First-principles data

DFT (r2SCAN) run on TaGeSi (Fdd2), +0.5% uniaxial strain along [100] finished: average volume per atom = 15.4 Å3/atom
PBE+U run on Co₄MnO₅ (P3m1) finished: average volume per atom = 12.6 Å3/atom
DFT (PBE) run on Pd₆GeBi (R-3m) finished: average volume per atom = 16.6 Å3/atom
RPBE run on In2Al3P2As3 (R3m), -0.5% biaxial strain in the (11-20) plane finished: average volume per atom = 25.4 Å3/atom